Task: estimate the r2SCAN result for tetragonal HfCrAl6 intermetallic (space group P4/mmm) (120° spiral magnetic order).
Answer: N(E) within ~0.4 eV of EF 0.369 states/eV per atom and max. atomic spin moment ms 2.515 μB

Task: estimate the PBEsol result for TaNb2AsO10 (space group Cm) (at 8 GPa) (remark: doubtful).
Answer: electron effective mass m* 1.57 mₑ

Task: estimate the PBEsol+DMFT result for monoclinic nickel germanide (NiGe2) (space group C2/m).
Answer: maximum dynamically screened moment of a d shell in the paramagnetic state 0.040 μB, maximum short-time (τ = 0) d-shell moment 0.996 μB and QP mass enhancement 1.115

Q: What does PBEsol give for monoclinic Ag2AuSn4 intermetallic (space group C2/m)?
A: The avg. 1NN shell distance (Sn site) is 3.045 angstrom.

Q: What does OFR2 give for monoclinic yttrium palladium germanide (Y2PdGe) (space group P21/m) (remark: doubtful: it includes the strain energy of another functional's geometry)?
A: The E_form is -0.95 eV per atom.

Task: estimate the HSE06 result for rhombohedral Ga4CdSb4S (space group R3m) (uniaxial strain ε = +0.8% along [11-20]).
Answer: computed minimum direct band gap 0.718 eV, energy relative to the unstrained structure 0.421 meV/atom and tension-positive uniaxial stress 0.685 GPa

Q: What does r2SCAN give for trigonal molybdenum chromium gallium carbide (MoCrGaC) (space group P-3m1)?
A: The E_form is -0.07 eV per atom.

Q: What does HSE06 give for orthorhombic cadmium tin fluoride (Cd3SnF2) (space group Cmcm) (at 1 GPa)?
A: The computed energy gap is 0.00 eV.